Task: estimate the r2SCAN result for an O atom (bonded to 1 Ga and 3 Zn at 1.90 to 2.07 Å) in amorphous InGaZnO4 (cooled at 3 K/ps) (defect-free, quenched sample 2) (remark: such values missed their lab check; a learned potential made the glass).
Answer: quadrupole coupling C_Q of ¹⁷O 3.22 MHz and field-gradient asymmetry η 0.55